Calculated properties

1. CH₃C(O)NC(ads) → CH₂C(O)NC(ads) + H(ads) on the Ru(101̄5) surface: r²SCAN+rVV10//rev-vdW-DF2 (remark: the same calculation in rev-vdW-DF2 missed its lab check) activation barrier from the adsorbed reactant 0.34 eV
2. reaction Mo((CH3)3CN)(N(CH3)2)2* → Mo(N(CH3)2)2* + (CH3)3CN* on Mo(111): RPBE//rev-vdW-DF2 activation barrier from the adsorbed reactant 0.16 eV
3. *CHCO → *CHC + *O on CH₃C*-precovered Rh(111), 6.0 CH₃C* nm⁻², 1.01 nm² cell: r²SCAN+rVV10//rev-vdW-DF2 (remark: the same calculation in rev-vdW-DF2 missed its lab check on clean surfaces' barriers; the slab's lower magnetic state isn't used) activation barrier from the adsorbed reactant 2.36 eV, reverse activation barrier from the separately adsorbed products 1.57 eV, energy of the transition state less that on the clean surface, both relative to the gas 0.53 eV